DFT results

Q: What does r2SCAN on r2SCAN+rVV10 geometries give for a surface O atom (bonded to H and Al, and to Nb of the adsorbate; donating 2 H bonds to O; 0.2 Å above the adsorbate-free surface's top heavy atom) beside intact adsorbed Nb(OEt)5 on surface-hydroxylated (0001) α-Al2O3 (areal density of bridging OH = 15.3 nm⁻²) (surface concentration Γ = 0.73 nm⁻²)?
A: The Bader charge on O in the ground state is -1.48 e and the Bader atomic charge q(O) in the core-hole final state, hole charge counted is -0.92 e.

Q: What does r2SCAN on r2SCAN+rVV10 geometries give for an O atom (in C3NiO3; bonded to C; one of 3 alike) of the adsorbed product of the step Ni(CO)4 → Ni(CO)3* + CO on monoclinic HfO2(-111) hydroxylated to 2.3 bridged and 2.3 terminal OH groups/nm² (surface concentration Γ = 0.76 nm⁻²) (remark: the product may have lower forms; less sure, as electrons probably drifted into a level that the hole pulls down)?
A: The Bader atomic charge q(O) in the core-hole final state, hole charge counted is -0.67 e and the adsorbate Bader electron gain in the core-hole state (overstates charge transfer) is 0.21.